C5H10ClN3 (space group P212121, orthorhombic); r²SCAN+rVV10; energy above the convex hull: 181 meV per atom; cohesive energy: 4.28 eV/atom; mass density: 1.42 g/cm^3
Hf3Ti3CoAs2 (space group P-62m); r²SCAN; unscreened Drude plasma energy: 3.16 eV; lowest bare plasma energy over all polarisations: 1.95 eV; lowest bulk plasmon energy: 18.68 eV; solar absorptivity of the opaque material: 45 %; VLT (10 nm film): 29 %; width of the hyperbolic region: 0.00 eV
ordered Cs0.375Rb0.5K0.125Cl (space group R-3m, rhombohedral); r²SCAN with spin–orbit coupling; Eg (r2SCAN+SOC): 5.52 eV
Zn5Ir2Ca (space group Immm, orthorhombic); r²SCAN; computed band gap: 0.00 eV
NiLuC2 (space group Amm2, orthorhombic); r²SCAN; position of the reflectivity dip: 420 nm; R at the reflectance dip: 32 %
FeMnY2O6 (space group P21/c, monoclinic); r²SCAN+U; modulus of rigidity: 77.6 GPa; Poisson ratio (ν): 0.31; mass density: 5.65 g/cm^3; bulk modulus (K): 179 GPa; universal anisotropic index: 0.55; bulk-to-shear modulus ratio: 2.31
Al5Mg5Sr2 (space group Pmmm, orthorhombic); r²SCAN; average QTAIM charge of Sr: 1.27 e; average QTAIM charge of Mg: 1.23 e; average QTAIM charge of Al: -1.74 e
Zr3MnRb2S8 (space group R3m, rhombohedral); r²SCAN+rVV10; absolute value of eQV_zz/h at the zirconium nucleus: 10.3 MHz; highest pure quadrupole resonance frequency of zirconium: 3.09 MHz